Simulation summary

crystal & system & functional & remark & result \\
\hline
underdense amorphous InGaZnO4 of density 5.53 g/cm³ & O atom (bonded to 1 In and 2 Ga; 3.27 Å from the defect) at interstitial H (charge -1; as a hydroxyl; nearest metals Zn at 2.3 Å, In at 2.5 Å, In at 2.6 Å, In at 3.0 Å and Ga at 3.5 Å) & LAK on r²SCAN geometries & such values missed their lab check; a learned potential made the glass; metals trap two of the electrons, and in HSE06 such forms are almost never as stable as charge +1; includes a lasting rearrangement of the glass & quadrupole coupling C_Q of ¹⁷O 5.34 MHz \\
gaseous ZnCl(OH)⁺ & doublet, cation of: chloro(hydroxo)zinc & ωB97X-D3(BJ) & - & harmonic wavenumber (mode 1 of 6 in ascending order) 89 cm-1; harmonic wavenumber (mode 2 of 6 in ascending order) 93 cm-1; harmonic wavenumber (mode 3 of 6 in ascending order) 355 cm-1; harmonic wavenumber (mode 4 of 6 in ascending order) 523 cm-1; harmonic wavenumber (mode 5 of 6 in ascending order) 600 cm-1; harmonic wavenumber (mode 6 of 6 in ascending order) 3602 cm-1 \\